First-principles data

Ca2MoO6Zr (P-1) was studied in r2SCAN+U, where its energy above the convex hull equals 31 meV per atom and its volumetric mass density equals 4.78 g/cm³. Ba4In2Se5Te2 (P4/mbm) was studied in r2SCAN+rVV10 shifted to the HSE06 gap, where its long-wavelength index of refraction equals 2.51, its electronic dielectric constant equals 6.30, its refractive index at 589 nm equals 2.71, its double refraction at long wavelengths equals 0.109, its optical birefringence at 589 nm equals 0.137 and its photon energy at which the direct absorption coefficient reaches 1 μm⁻¹ equals 2.95 eV. Within HSE06, Cd4SSe2Te (I-42m) is found to have a calculated bandgap of 1.6 eV. FePd9Sn2 (P4/mmm) was studied in r2SCAN, where its mean Bader effective charge QB of Fe equals 0.86 e, its mean Bader effective charge QB of Pd equals -0.29 e and its mean Bader effective charge QB of Sn equals 0.87 e.